1. amorphous InGaZnO4 generated with a cooling rate of 270 K/ps, Zn atom (neighbours O at 1.85, 1.85 and 2.13 Å; nearest metal In at 3.23 Å; 1.99 Å from the defect) at an O vacancy (charge +2; the missing O was bonded to 2 In and 1 Zn; nearest metals Zn at 2.0 Å, In at 2.0 Å, In at 2.6 Å, Ga at 3.1 Å and Ga at 3.2 Å): HSE06 ΔSCF on r2SCAN geometries (remark: not checked against measurements; a learned potential made the glass; without the cell's charged background, about 0.2 eV higher per unit of positive charge) XPS chemical shift ΔE_b of the Zn 2p level relative to its mean in the defect-free film 0.63 eV
2. the 180° domain wall on (010) in polar orthorhombic (Pca21) HfO2, with the tetragonal pattern reversed and the polar layers shifted by half a cell, strained across the polar axis by 0% along a and +3% along b: DFT-PBEsol (remark: not checked against measurements) polarization discontinuity across the wall, O retained in its cation tetrahedron 100.6 μC/cm²
3. H interstitial in amorphous In-Ga-Zn-O (In:Ga:Zn = 3:1:1), model 5 (168 atoms/cell), Fermi level at E_C, reservoir ½H2: DD-PBE0 (remark: a learned potential made the glass; not checked against measurements) defect formation energy at the lowest-energy site, q = +1 -0.85 eV, formation energy at the most stable site in charge state -1 (hydride only at charge -1) 0.46 eV
4. reactant complex of the gas-phase reaction MoH2Cp2 + Si(OH)2(OSiH3)2 → MoH(OSi(OH)(OSiH3)2)Cp2 + H2, singlet; second reactant: a molecular model of a geminal silanol; surface modeled: silica: r2SCAN-D4//ωB97X-D3(BJ) (remark: not checked against measurements) H_rel (298 K, separated reactants as zero) -45.6 kJ mol⁻¹
5. ZnMe2 adsorbed on bare wurtzite ZnO(10-10), molecular adsorption, coverage 0.75 nm⁻²: RPBE-D3//r2SCAN+rVV10 (remark: not checked against measurements; at best metastable, as a reacted form is lower in r2SCAN+rVV10) E_ads (negative for stable adsorption) -1.12 eV
6. amorphous In-Ga-Zn oxide (In:Ga:Zn = 1:1:4), Ga atom (bonded to 4 O; 3.28 Å from the defect) at interstitial H (charge -1; as H on metal; nearest metals Ga at 1.5 Å, In at 2.3 Å, Zn at 2.5 Å, Zn at 2.5 Å and Zn at 3.1 Å): DFT-r2SCAN (remark: such values missed their lab check; a learned potential made the glass; usually not the lowest form at this charge; includes a lasting rearrangement of the glass) ⁷¹Ga quadrupolar coupling constant C_Q 10.3 MHz, quadrupolar asymmetry parameter η_Q 0.10
7. the Σ19 (331)[1-10] symmetric tilt grain boundary in rock-salt TaC: r2SCAN + Landauer transport (remark: this method missed its lab check on pure metals' clean boundaries; may not be converged) RA product 2.49 fΩ m², average reflection probability R 73.4 %, G/A (Landauer) 0.2944 ×10¹⁵ S/m²
8. step NH2* + O* → NH* + OH* on the Ni-terminated δ-Ni2Si(100) surface (axis setting b < a < c): rev-vdW-DF2 N-H bond length in the transition state (breaking bond) 3.81 Å, length of the forming H-O bond in the transition state 0.97 Å, ν_imag of the transition state (magnitude, slab frozen) 466 cm^-1, q_Bader(ads) at the TS -1.90 e, ZPE difference between transition state and initial state -0.10 eV
9. the gas-phase dissociative electron attachment e⁻ + InH2(tBu) → InH(tBu) + H⁻: PBE0-D3(BJ)//ωB97X-D3(BJ) (remark: not checked against measurements) thermochemical reaction threshold ΔE(0 K) 2.22 eV
10. Σ55 (756)[11-2] symmetric tilt grain boundary in fcc Rh: DFT-r2SCAN (remark: this method missed its lab check) grain boundary energy 1.23 J/m2, area-normalised excess volume 0.21 Å
11. bare TiN(100), (2,4-dimethylpentadienyl)(ethylcyclopentadienyl)ruthenium adsorbed, 1.16 nm² cell, gas at 10 Pa: transition-state theory on r2SCAN+rVV10 (remark: not checked against measurements) log10 of the equilibrium fractional coverage by the intact molecule at 250 °C, ignoring reactions -3.2
12. amorphous SiO2 with 4.1 OH per nm², intact adsorbed TiI4, coverage 0.69 per nm²: r2SCAN on r2SCAN+rVV10 geometries (remark: one small patch, and a learned potential made the glass; the surface is metastable, as it has a lower form) vacuum-level shift upon adsorption (vs. the adsorbate-free surface) 0.56 eV
13. reaction AlH3(PH3)(g) + e⁻ → AlH2(PH3)⁺(g) + H(g) + 2e⁻: PBE0-D3(BJ)//ωB97X-D3(BJ) (remark: not checked against measurements) thermochemical reaction threshold ΔE(0 K) 9.38 eV
14. free-standing (110) slab of tetragonal (P42/nmc) ZrO2 with 6 cation layers, HCl adsorbed on both surfaces at 2 per 26 Å² each, indexed to lattice parameters 3.6, 3.6 and 5.2 Å: LDA on r2SCAN+rVV10 geometries (remark: not checked against measurements; it may have no barrier to the lower form; only metastable) surface energy σ (mean of both faces, relative to the crystal and free HCl at 0 K) -0.26 J/m2, E_rel w.r.t. monoclinic P21/c bulk and HCl(g) at 0 K -17.8 meV per cation, adsorption energy per HCl relative to the bare film (negative if favorable) -1.994 eV
15. bare tungsten(110), reaction WCl5 → WCl4* + Cl* at a full inhibitor layer of acetic acid (bound by AcOH → C2H3O2* + ½ H2; 7.4 per nm²), 1.48 nm² of surface per supercell: r2SCAN+rVV10 (remark: not checked against measurements; from a constrained structure, not a true saddle; the adsorbed precursor is ionized, so this holds only at about one per cell) barrier height measured from the adsorbed state 5.33 eV
16. interstitial O at the 180° domain wall on (010) in polar orthorhombic (Pca21) Hf0.5Zr0.5O2, X_2^- mode changes sign across the DW, polar layers unshifted (locally Pbca), [001] layered cation ordering, q = -2, site (0.5, 0, 1) in the nonpolar reference cell, 1 defect/53 Å² of DW: r2SCAN+rVV10 (remark: not checked against measurements; the defect partly reverses its neighbours; the defect changes its form as the wall passes; a layer can be half reversed, so the wall's places are only nominal; the extra O can hold its layer partly reversed; uncorrected for its images' field, which can attract the wall) defect–domain-wall binding energy (positive = attractive) 0.022 eV